free-standing HfO<sub>2</sub> slab (parent phase: monoclinic P21/c, orientation: (011), cation layers: 8), with 4 H2O taken up on each face per 37 Å² cell
functional: r2SCAN+rVV10
remark: not checked against measurements; some molecules are loosely bound and turn easily; sensitive to the arrangement of H; the k-mesh can miss a band edge
two-surface average ionization energy (IE): 5.25 eV

free-standing (011) slab of polar orthorhombic (Pca21) ZrO<sub>2</sub> with 12 cation layers, polar axis c, 1×2 cell, with 1 × (O²⁻ added on the positive face and O²⁻ taken off on the negative face) per 76 Å² cell
functional: r2SCAN+rVV10
remark: the same calculation in HSE06 missed its lab check; the k-mesh can miss a band edge
E<sub>vac</sub> − E<sub>VBM</sub>(bulk) at the positive polar surface: 6.26 eV
ionisation energy from the bulk band edge (polarisation's negative face): 6.35 eV

free-standing GeO<sub>2</sub> in the rutile structure (P42/mnm, (100) slab, thickness = 5 cation layers), bare
functional: one-shot HSE06 on r2SCAN+rVV10 orbitals and geometries
remark: this method missed its lab check; the k-mesh can miss a band edge
ionisation potential from the bulk valence band maximum averaged over the two faces: 9.54 eV

free-standing (100) slab of polar orthorhombic (Pca21) Hf<sub>0.5</sub>Zr<sub>0.5</sub>O<sub>2</sub> with 6 cation layers, polar axis c, Hf and Zr in alternate planes, at -3% biaxial strain, bare
functional: HSE06 on r2SCAN+rVV10 geometries
remark: not checked against measurements; the k-mesh can miss a band edge
ionization potential (IP) on the positive-polarization side: 8.42 eV
IP (P⁻ surface): 8.60 eV
EA of the positively polarized surface: 3.22 eV
depth of the conduction band minimum below the vacuum level of the negative polar face: 3.40 eV
calculated bandgap (counting any surface states): 5.20 eV

(001) slab in vacuum with 6 cation layers cleaved from bulk θ-Al<sub>2</sub>O<sub>3</sub> (space group C2/m), indexed on a 11.8 × 2.9 × 5.6 Å cell, 2×1 cell, with 1 × (O replaced by 2 Cl) on each face per 34 Å² cell
functional: r2SCAN+rVV10
remark: not checked against measurements; the k-mesh can miss a band edge
two-surface average ionization energy (IE): 8.58 eV
electron affinity referenced to the mean vacuum level of the two surfaces: 3.39 eV
calculated bandgap (counting any surface states): 5.19 eV

free-standing α-PbO<sub>2</sub>-type (Pbcn) SnO<sub>2</sub>(110) slab with 6 cation layers, indexed on a 4.7 × 5.7 × 5.2 Å cell, bare
functional: one-shot HSE06 on r2SCAN+rVV10 orbitals and geometries
remark: not checked against measurements; the k-mesh can miss a band edge
two-surface average ionization energy (IE): 8.31 eV

free-standing brookite TiO<sub>2</sub>(111) slab with 4 cation layers, indexed on a 9.2 × 5.4 × 5.1 Å cell, bare
functional: r2SCAN+rVV10
remark: not checked against measurements; the k-mesh can miss a band edge
two-surface average ionization energy (IE): 7.61 eV
electron affinity referenced to the mean vacuum level of the two surfaces: 4.73 eV
calculated bandgap (counting any surface states): 2.88 eV

wurtzite AlN (0001) slab model (space group P63mc, 6 cation layers, no substrate), 2×2 cell, with 3 × (OH⁻ added on the positive face and H⁺ added on the negative face) per 33 Å² cell
functional: one-shot HSE06 on r2SCAN+rVV10 orbitals and geometries
remark: not checked against measurements; sensitive to the arrangement of H; the k-mesh can miss a band edge
ionization potential (IP) on the positive-polarization side: 6.02 eV
IP (P⁻ surface): 4.41 eV
EA of the positively polarized surface: 2.43 eV
depth of the conduction band minimum below the vacuum level of the negative polar face: 0.81 eV
calculated bandgap (counting any surface states): 3.59 eV